Computed values

cubic perovskite SrTaO₃ (space group Pm-3m, no. 221) | r²SCAN | imaginary part of the interband dielectric function at 0.5 eV 0.73 | imaginary part of the interband dielectric function at 0.75 eV 0.21 | imaginary part of the interband dielectric function at 1 eV 0.09 | imaginary part of the interband dielectric function at 1.25 eV 0.04 | imaginary part of the interband dielectric function at 1.5 eV 0.02 | imaginary part of the interband dielectric function at 2 eV 0.25
TiTaS3 (space group P21/m) | r²SCAN | imaginary part of the interband dielectric function at 0.5 eV 45 | imaginary part of the interband dielectric function at 0.75 eV 45 | imaginary part of the interband dielectric function at 1 eV 29 | imaginary part of the interband dielectric function at 1.25 eV 14 | imaginary part of the interband dielectric function at 1.5 eV 9.1 | imaginary part of the interband dielectric function at 2 eV 7.1
Sr₂MgPd₄Ga₃ (space group P-4m2, no. 115) | r²SCAN | imaginary part of the interband dielectric function at 0.5 eV 81 | imaginary part of the interband dielectric function at 0.75 eV 49 | imaginary part of the interband dielectric function at 1 eV 35 | imaginary part of the interband dielectric function at 1.25 eV 24 | imaginary part of the interband dielectric function at 1.5 eV 18 | imaginary part of the interband dielectric function at 2 eV 9.4
Sc₆AsS₄ (space group Cmcm, no. 63) | r²SCAN | imaginary part of the interband dielectric function at 3 eV 3.7 | imaginary part of the interband dielectric function at 5 eV 6.2
Ba₂SnSbO₆ (space group Fm-3m, no. 225) | r²SCAN | imaginary part of the interband dielectric function at 0.5 eV 0.03 | imaginary part of the interband dielectric function at 0.75 eV 2.6 | imaginary part of the interband dielectric function at 1 eV 1.7 | imaginary part of the interband dielectric function at 1.25 eV 1.1 | imaginary part of the interband dielectric function at 1.5 eV 0.76 | imaginary part of the interband dielectric function at 2 eV 0.45
Sc₂Ni₂Au (space group P4/mbm, no. 127) | r²SCAN | imaginary part of the interband dielectric function at 0.5 eV 69 | imaginary part of the interband dielectric function at 0.75 eV 45 | imaginary part of the interband dielectric function at 1 eV 30 | imaginary part of the interband dielectric function at 1.25 eV 29 | imaginary part of the interband dielectric function at 1.5 eV 22 | imaginary part of the interband dielectric function at 2 eV 18
Ag₅Zn₄Sn (space group P4/mmm, no. 123) | r²SCAN | imaginary part of the interband dielectric function at 0.5 eV 110 | imaginary part of the interband dielectric function at 0.75 eV 86 | imaginary part of the interband dielectric function at 1 eV 30 | imaginary part of the interband dielectric function at 1.25 eV 19 | imaginary part of the interband dielectric function at 1.5 eV 16 | imaginary part of the interband dielectric function at 2 eV 11
RuCuZn2 (space group Fm-3m) | r²SCAN | imaginary part of the interband dielectric function at 3 eV 10 | imaginary part of the interband dielectric function at 5 eV 7.2
Cr₃P (space group Pm-3n, no. 223) | r²SCAN | imaginary part of the interband dielectric function at 0.5 eV 44 | imaginary part of the interband dielectric function at 0.75 eV 41 | imaginary part of the interband dielectric function at 1 eV 45 | imaginary part of the interband dielectric function at 1.25 eV 37 | imaginary part of the interband dielectric function at 1.5 eV 29 | imaginary part of the interband dielectric function at 2 eV 38
La₂Pd₃PtAs₄ (space group P-4m2, no. 115) | r²SCAN | imaginary part of the interband dielectric function at 3 eV 11 | imaginary part of the interband dielectric function at 5 eV 8.0
Sc₆Al₂N (space group Fm-3m, no. 225) | r²SCAN | imaginary part of the interband dielectric function at 0.5 eV 63 | imaginary part of the interband dielectric function at 0.75 eV 27 | imaginary part of the interband dielectric function at 1 eV 9.4 | imaginary part of the interband dielectric function at 1.25 eV 23 | imaginary part of the interband dielectric function at 1.5 eV 27 | imaginary part of the interband dielectric function at 2 eV 13
AgAuTe2 (space group P4/mmm) | r²SCAN | imaginary part of the interband dielectric function at 3 eV 13 | imaginary part of the interband dielectric function at 5 eV 5.2
PdPt₃Cu₂ (space group P-3m1, no. 164) | r²SCAN | imaginary part of the interband dielectric function at 3 eV 11 | imaginary part of the interband dielectric function at 5 eV 4.8
Ca₅AuSn₄ (space group P4/mmm, no. 123) | r²SCAN | imaginary part of the interband dielectric function at 3 eV 8.7 | imaginary part of the interband dielectric function at 5 eV 6.1
Cu₃Te₂ (space group P-42₁m, no. 113) | r²SCAN | imaginary part of the interband dielectric function at 3 eV 8.5 | imaginary part of the interband dielectric function at 5 eV 8.9
Ba₂PdP (space group P2₁/m, no. 11) | r2SCAN+rVV10 | imaginary part of the interband dielectric function at 0.5 eV 14 | imaginary part of the interband dielectric function at 0.75 eV 12 | imaginary part of the interband dielectric function at 1 eV 8.6 | imaginary part of the interband dielectric function at 1.25 eV 7.0 | imaginary part of the interband dielectric function at 1.5 eV 7.4 | imaginary part of the interband dielectric function at 2 eV 11